Simulation summary

crystal, space group, case, method, computed occupied-unoccupied gap [eV]
rhombohedral KRhSe2, "R3m, rhombohedral", "substitutional manganese impurity at the rhodium site (Mn_{Rh}), 14.3% Mn-doped", PBEsol, 0.000